Simulation summary

Within r2SCAN, YIn4N5 [C2/m, no. 12] (cell parameters taken from YSc4N5) is found to have a ⟨dNN⟩ of 2.254 Å and an avg. NN distance at the In site (6 neighbors) of 2.284 Å.